LaYSiO4Te [Pbcm]
functional: DFT (r2SCAN)
average volume per atom: 16 Å3/atom